Computed values

## InGaZnO<sub>4</sub> in a low-density amorphous state at 5.24 g/cm³, O atom (bonded to 1 In, 1 Ga and 1 Zn; 3.38 Å from the defect) at interstitial H (charge -1; as H on metal; nearest metals In at 1.9 Å, In at 2.1 Å, Ga at 3.1 Å, Zn at 3.3 Å and Zn at 3.5 Å)
HSE06 on r²SCAN geometries results
remark: such values missed their lab check; a learned potential made the glass; usually not the lowest form at this charge
oxygen-17 quadrupolar coupling C_Q: 5.59 MHz